MACE-MPA-0+D3(BJ) (machine-learned potential) gives a neutral Cu_Ga center in trigonal GaAlCu₂O₄ (P3̄m1, No. 164) (pure-element reservoirs, 32-atom supercell) a formation energy of 3.68 eV.
PBEsol predicts that the (010) facet of monoclinic ordered Zr₀.₅Ti₀.₅Si (P2₁/m, No. 11) (t_film = 5.5 Å) has a surface energy of 2.06 J/m2.
rVV10 gives an ultrathin sheet of monoclinic CrCuBr₄ (P2/m, No. 10) (1L) a cleavage energy of 0.30 J/m2.
r²SCAN gives Nb substituting for Sn in HfSnSe4 (P-3m1) (16.7% Nb) a calculated gap between filled and empty levels of 0.000 eV.
PBEsol predicts that the (111) facet of fcc elemental ruthenium (t_film = 15.4 Å) has a work function of 5.22 eV. In the lab, Ru (hcp, P63/mmc) shows a work function of 4.8 eV (polycrystal).
PBEsol predicts that rhombohedral Al₂Ru₄NbTi (R3̄m, No. 166) has a volume of 14.0 Å³/atom.
PBEsol predicts that the (100) facet of tetragonal TiGeSb (P4/nmm, No. 129) (t_film = 7.4 Å) has a surface energy of 1.44 J/m2.
PBE predicts that the (101̄0) facet of hexagonal Re (rhenium) (P6₃/mmc, No. 194) (t_film = 9.6 Å) has a mean distance to the nearest neighbour of 2.679 Å, a distance between the film's outermost nuclei of 8.533 Å and a shortest distance between two atoms of 2.655 Å.
PBE predicts that the (110) facet of thortveitite-type cadmium diarsenate (t_film = 5.6 Å) has an electron affinity of 5.45 eV.
PBEsol gives orthorhombic Al₂CuRu (Cmmm, No. 65) a density of states within about 0.4 eV of the Fermi level of 0.309 states/eV per atom.
PBEsol gives the (100) surface of InAl2P3 (I-4m2) (4.0 Å film) a surface energy of 0.73 J/m2.
PBEsol predicts that a neutral V_F center in rhombohedral gallium(III) fluoride (supercell of 32 atoms, under fluorine-rich conditions) (remark: doubtful) has a formation energy of 5.28 eV.
PET-OMat-S (machine-learned potential) predicts that triclinic Al₇P₃Sb₂As₂ (P1, No. 1) has a formation energy of -0.42 eV/atom.
MACE-MPA-0 (machine-learned potential) predicts that a neutral B_C center (next to 1 C and 8 Nb) in monoclinic Nb₆BC₃ (C2, No. 5) (pure-element reservoirs, 30-atom supercell) has a formation energy of -0.43 eV.
HSE06 predicts that rhombohedral Sb₂Te₃ (diantimony tritelluride) (R3̄m, No. 166) (remark: doubtful: the step to a band edge, which was taken from another method's bands, may not hold here) has a calculated band gap of 0.00 eV. Experiment gives it a band gap of 0.3 eV (300 K).
r2SCAN+rVV10 gives InGa5Te6 (Cm) (remark: doubtful: it includes the strain energy of another functional's geometry) a formation energy of -0.41 eV/atom.
PBEsol predicts that the (10-10) surface of TiSiC2 (P63mc) (8.4 Å film) has a surface energy of 2.03 J/m2.
PBE+D3(BJ) predicts that the (112̄0) facet of trigonal Ga₃As₂Sb (P3m1, No. 156) (t_film = 8.3 Å) (remark: doubtful: it includes the strain energy of another functional's geometry) has a surface energy of 0.69 J/m2.
r²SCAN predicts that the (001) surface of BaMoS4 (I41/a) (12.2 Å film) has a surface energy of 0.19 J/m2.
PBE+D3(BJ) gives the (112̄0) facet of hexagonal Ge₃C (P6̄m2, No. 187) (t_film = 7.3 Å) (remark: doubtful: it includes the strain energy of another functional's geometry) a surface energy of 0.22 J/m2.
MACE-MPA-0 (machine-learned potential) gives Cd2AsCl (P3m1) (remark: doubtful: it relaxed to a cell whose proportions differ from the given one's by over 8%) a volume of 31.9 Å³/atom.
PBE+D3(BJ) gives orthorhombic ZnMgGe₄O₁₀ (Amm2, No. 38) a formation energy of -1.75 eV/atom.
PBE predicts that the (001) facet of scheelite-type silver(I) perrhenate (t_film = 8.7 Å) has an ionization potential of 7.48 eV.
PBEsol predicts that the (010) facet of orthorhombic platinum monosilicide (t_film = 9.0 Å) (remark: doubtful: it includes the strain energy of another functional's geometry) has a surface energy of 1.71 J/m2.
LDA gives Zn substituting for Fe in bcc Fe (Im-3m) (12.5% Zn) a density of states within about 0.4 eV of the Fermi level of 0.907 states/eV per atom, a spin polarisation near the Fermi level of 2.75 %, a net spin moment of the cell of 15.82 μB and a largest spin moment on one atom of 2.290 μB.
PBE predicts that a Ge_Si center (next to 1 Nb, 5 Si, 1 Ta and 3 Ti) in monoclinic TiNbTaSi₆ (P2, No. 3) (on 1 of 24 sublattice sites) has a lattice constant a of 4.782 Å, a lattice constant b of 6.608 Å, a lattice constant c of 4.797 Å, a mean distance from the doped site to its 10 nearest neighbours of 2.723 Å and a change in volume per atom of 0.488 %.
PBEsol gives Sc2BiO4Br (P4/mmm) (remark: without LO-TO splitting) a highest zone-center phonon of 500 cm-1.
PBEsol gives the (001) surface of MnP-type NiSi (Pnma) (5.6 Å film) (remark: doubtful: it includes the strain energy of another functional's geometry) a surface energy of 2.10 J/m2.
PBE gives a Se_P center (site 2 of 3) in monoclinic ordered NbAs₀.₂₅P₀.₇₅ (Cc, No. 9) (on 1 of 12 sublattice sites) a substitution energy of 0.56 eV.
PBE predicts that the (100) facet of MnP-type nickel monogermanide (t_film = 10.8 Å) has a work function of 4.62 eV.
PBE predicts that the (010) facet of orthorhombic PtIrSi₂ (Pmc2₁, No. 26) (t_film = 18.2 Å) has a mean distance to the nearest neighbour of 2.403 Å, a distance between the film's outermost nuclei of 17.00 Å and a shortest distance between two atoms of 2.351 Å.
r²SCAN gives monoclinic Zn₄Mg₂S₃Te₃ (Cm, No. 8) a lattice constant a of 7.177 Å, a lattice constant b of 12.43 Å and a lattice constant c of 6.781 Å.